Calculated properties

fcc Rh(111)/CsCl-type RhAl(110) interface, bottom → top, 10:5 surface cells, ε_max = 2.4%, close-packed rows ∥ / r²SCAN (remark: an idealized interface) / interlayer distance, lower Rh to upper RhAl 2.22 Å / minimum Rh–Al distance across the lower Rh/upper RhAl interface 2.50 Å / shortest Rh-Rh distance (between the lower Rh and the upper RhAl) 2.66 Å
amorphous multicomponent oxide with In, Ga and Zn cations in a mole ratio of 5:1:3, O atom (bonded to 2 In and 2 Zn; 2.66 Å from the defect) at an O vacancy holding one H (charge +1; as H on metal; the missing O was bonded to 2 In and 1 Zn; nearest metals In at 2.1 Å, In at 2.1 Å, Zn at 2.2 Å, In at 3.2 Å and Zn at 3.2 Å) / r²SCAN (remark: such values missed their lab check; a learned potential made the glass) / oxygen-17 quadrupolar coupling C_Q 3.39 MHz / quadrupolar asymmetry parameter η_Q 0.76
gas-phase reaction GeFCl3 → GeCl3 + F / a collision-limit estimate on ωB97M-V//PBE0-D3(BJ) (remark: not checked against measurements) / log₁₀ of the upper-bound high-pressure-limit rate coefficient in s⁻¹ at 200 °C -36.9 / log₁₀ of the upper-bound high-pressure-limit rate coefficient in s⁻¹ at 300 °C -27.4 / log₁₀ of the upper-bound high-pressure-limit rate coefficient in s⁻¹ at 400 °C -20.8
O site occupied by H in a stack of amorphous HfO₂ between two Ti₃AlC(001) contacts, 1.8 Å from the terminating plane of the electrode at interface 1, local bonding 1 Al + 2 Hf, density per area 7.2×10¹³ cm⁻² / LAK (remark: one site in one model; not checked against measurements) / formation energy at the Fermi energy of the electrode, using H₂ and O₂ molecules as chemical potential references 5.37 eV
gaseous tBu-dad⁺, doublet, cation of: 1,4-di-tert-butyl-1,4-diazabutadiene / ωB97X-D3(BJ) (remark: the ion is at best metastable) / length of the shortest C-H bond 1.098 Å / length of the longest C–H bond 1.106 Å / minimum bond length d_min(C–C) 1.507 Å / maximum C-C bond length 1.545 Å / length of the shortest C-N bond 1.239 Å / length of the longest C–N bond 1.475 Å
amorphous SiO₂ with 4.1 OH/nm², reaction O-H* + HfI4 → O-HfI3* + HI at a full inhibitor layer of trimethoxy(propyl)silane (bound by Si(nPr)(OMe)3 + H* → SiC5H13O2* + CH4O; 2.8 per nm²), less one molecule per cell,, 1.45 nm² supercell, gas pressure 10 Pa / transition-state theory on HSE06-D3(BJ)//r²SCAN+rVV10 (remark: not checked against measurements; one patch of a glass that a learned potential made; the slab has a lower form; with estimated vibrations) / Arrhenius activation energy E_a with the adsorbed state as initial state, T = 250 °C 0.46 eV / log10 of the rate constant from the adsorbed state in s⁻¹ at 250 °C 8.7 / log10 of the backward rate constant (s⁻¹) at 250 °C 8.8 / log10[k_des(product) (s⁻¹)] at 250 °C 11.8 / log10 of the probability of reaction per gas-surface collision at 250 °C 0.0
single gas-phase pair of neutral Fe and Ga atoms, lowest-energy electronic solution found / scalar-relativistic r²SCAN / HOMO energy at 0.25 Å -6.20 eV / HOMO energy at 0.3 Å -3.83 eV / HOMO energy at 0.35 Å -4.27 eV / HOMO energy at 0.4 Å -5.60 eV / HOMO energy at 0.45 Å -5.82 eV / HOMO energy at 0.5 Å -5.88 eV
elementary step RuO(OH)* + H* → RuO* + H₂O* on Ru(0001) / rev-vdW-DF2 (remark: the saddle is only one stage's, and another may be higher; DFT didn't follow the whole path; the saddle is mainly another motion than the bond's breaking) / Ru-O bond length in the transition state (breaking bond) 3.44 Å / O–H distance in the transition state, forming bond 0.98 Å / rigid-slab imaginary frequency at the first-order saddle point, given as a positive number 154 cm^-1 / net Bader charge of the adsorbate at the transition state -0.49 e / E_ZPE(TS) − E_ZPE(IS) 0.09 eV